Calculated properties

1. hydroxylated wurtzite ZnO(0001), with 5.6 bridging OH per nm², surface Zn atom (bonded to 4 O, and to I of the adsorbate; 1.1 Å below the adsorbate-free surface's top heavy atom) beside the adsorbed product of the step O-H* + SnI4 → O-SnI3* + HI, coverage 0.92 per nm²: r2SCAN ΔSCF on r2SCAN+rVV10 geometries (remark: its lab check passed, but had no case like this; the slab has an unscreened polarization field; the slab's own field lowers the top's lines by roughly 0.2 eV against the substrate's; the product may have lower forms) core-level Zn 2p3/2 binding-energy shift (relative to the substrate's own line) 0.41 eV, initial-state part of the Zn 2p3/2 shift (relative to the substrate's own line) 0.36 eV